{"compound": "Pd₄Se₂Te₃", "space_group": "#12", "method": "r²SCAN", "spectral extent of optical hyperbolicity [eV]": 0.00, "average interband contribution to Im(ε) in the 800–2500 nm range": 62}
{"compound": "CaLa2Cu", "space_group": "P4/mmm", "method": "r²SCAN", "spectral extent of optical hyperbolicity [eV]": 0.00, "average interband contribution to Im(ε) in the 800–2500 nm range": 35}
{"compound": "Ti4Pd5Zn", "space_group": "P4/mmm", "method": "r²SCAN", "spectral extent of optical hyperbolicity [eV]": 0.00, "average interband contribution to Im(ε) in the 800–2500 nm range": 39}
{"compound": "As₂Pd₄Y", "space_group": "#136", "method": "r²SCAN", "spectral extent of optical hyperbolicity [eV]": 0.00, "average interband contribution to Im(ε) in the 800–2500 nm range": 39}
{"compound": "Ag₂Au₃Zn₄", "space_group": "#12", "method": "r²SCAN", "spectral extent of optical hyperbolicity [eV]": 0.00, "average interband contribution to Im(ε) in the 800–2500 nm range": 27}
{"compound": "Mg2Ir5AlSi2", "space_group": "P4/mbm", "method": "r²SCAN", "spectral extent of optical hyperbolicity [eV]": 0.00, "average interband contribution to Im(ε) in the 800–2500 nm range": 36}
{"compound": "Ba₅S₆Sc", "space_group": "#12", "method": "r2SCAN+rVV10", "spectral extent of optical hyperbolicity [eV]": 0.00, "average interband contribution to Im(ε) in the 800–2500 nm range": 1.3}
{"compound": "In₃Mg₃Pt", "space_group": "#194", "method": "r²SCAN", "spectral extent of optical hyperbolicity [eV]": 0.00, "average interband contribution to Im(ε) in the 800–2500 nm range": 56}
{"compound": "N₂SSnZr₄", "space_group": "#187", "method": "r²SCAN", "spectral extent of optical hyperbolicity [eV]": 0.00, "average interband contribution to Im(ε) in the 800–2500 nm range": 33}
{"compound": "AlCaNi", "space_group": "#57", "method": "r²SCAN", "spectral extent of optical hyperbolicity [eV]": 0.00, "average interband contribution to Im(ε) in the 800–2500 nm range": 35}
{"compound": "BaPdPtBi2", "space_group": "P21/m", "method": "r2SCAN+rVV10", "spectral extent of optical hyperbolicity [eV]": 0.00, "average interband contribution to Im(ε) in the 800–2500 nm range": 30}
{"compound": "Ag₅Ga₅Zn₂", "space_group": "#12", "method": "r²SCAN", "spectral extent of optical hyperbolicity [eV]": 0.00, "average interband contribution to Im(ε) in the 800–2500 nm range": 70}
{"compound": "As₂PTeY₄", "space_group": "#10", "method": "r2SCAN+rVV10", "spectral extent of optical hyperbolicity [eV]": 0.00, "average interband contribution to Im(ε) in the 800–2500 nm range": 0.87}
{"compound": "Cu₃Ga₂Ni", "space_group": "#12", "method": "r²SCAN", "spectral extent of optical hyperbolicity [eV]": 0.00, "average interband contribution to Im(ε) in the 800–2500 nm range": 34}
{"compound": "Mg2Ag9Sn", "space_group": "P4/mmm", "method": "r²SCAN", "spectral extent of optical hyperbolicity [eV]": 0.00, "average interband contribution to Im(ε) in the 800–2500 nm range": 38}
{"compound": "GeRhTe₄", "space_group": "#12", "method": "r2SCAN+rVV10", "spectral extent of optical hyperbolicity [eV]": 0.00, "average interband contribution to Im(ε) in the 800–2500 nm range": 38}
{"compound": "AuNi₃Zn₂", "space_group": "#123", "method": "r²SCAN", "spectral extent of optical hyperbolicity [eV]": 0.00, "average interband contribution to Im(ε) in the 800–2500 nm range": 40}
{"compound": "ordered Ba₀.₈Sr₀.₂Zn", "space_group": "#123", "method": "r²SCAN", "spectral extent of optical hyperbolicity [eV]": 0.00, "average interband contribution to Im(ε) in the 800–2500 nm range": 24}
{"compound": "Bi₂SbZr₆", "space_group": "#189", "method": "r²SCAN", "spectral extent of optical hyperbolicity [eV]": 0.00, "average interband contribution to Im(ε) in the 800–2500 nm range": 35}
{"compound": "Ag₃AuCa₂Ga₄", "space_group": "#115", "method": "r²SCAN", "spectral extent of optical hyperbolicity [eV]": 0.00, "average interband contribution to Im(ε) in the 800–2500 nm range": 37}
{"compound": "Sc₃SiTe₂", "space_group": "#12", "method": "r²SCAN", "spectral extent of optical hyperbolicity [eV]": 0.04, "average interband contribution to Im(ε) in the 800–2500 nm range": 5.3}
{"compound": "Rh₂Ru", "space_group": "#139", "method": "r²SCAN", "spectral extent of optical hyperbolicity [eV]": 0.00, "average interband contribution to Im(ε) in the 800–2500 nm range": 107}
{"compound": "In₉Mg₂Sr", "space_group": "#123", "method": "r²SCAN", "spectral extent of optical hyperbolicity [eV]": 0.00, "average interband contribution to Im(ε) in the 800–2500 nm range": 87}
{"compound": "GaRh₆Sc₅", "space_group": "#71", "method": "r²SCAN", "spectral extent of optical hyperbolicity [eV]": 0.00, "average interband contribution to Im(ε) in the 800–2500 nm range": 48}
{"compound": "Ge₈Ni₇", "space_group": "#10", "method": "r²SCAN", "spectral extent of optical hyperbolicity [eV]": 0.00, "average interband contribution to Im(ε) in the 800–2500 nm range": 39}
{"compound": "CaMg₅", "space_group": "#65", "method": "r²SCAN", "spectral extent of optical hyperbolicity [eV]": 0.00, "average interband contribution to Im(ε) in the 800–2500 nm range": 42}
{"compound": "Au₂Ga₄Sr₃", "space_group": "#12", "method": "r²SCAN", "spectral extent of optical hyperbolicity [eV]": 0.00, "average interband contribution to Im(ε) in the 800–2500 nm range": 28}
{"compound": "Al₅Cu₄Sr₂", "space_group": "#69", "method": "r²SCAN", "spectral extent of optical hyperbolicity [eV]": 0.00, "average interband contribution to Im(ε) in the 800–2500 nm range": 32}
{"compound": "AlNiPPd₄", "space_group": "#123", "method": "r²SCAN", "spectral extent of optical hyperbolicity [eV]": 0.00, "average interband contribution to Im(ε) in the 800–2500 nm range": 49}
{"compound": "MoRh₅Zn₄", "space_group": "#123", "method": "r²SCAN", "spectral extent of optical hyperbolicity [eV]": 0.00, "average interband contribution to Im(ε) in the 800–2500 nm range": 33}
{"compound": "Pd4CuZn5", "space_group": "P4/mmm", "method": "r²SCAN", "spectral extent of optical hyperbolicity [eV]": 0.00, "average interband contribution to Im(ε) in the 800–2500 nm range": 27}
{"compound": "Ga₃La₂Ni₂", "space_group": "#12", "method": "r²SCAN", "spectral extent of optical hyperbolicity [eV]": 0.00, "average interband contribution to Im(ε) in the 800–2500 nm range": 41}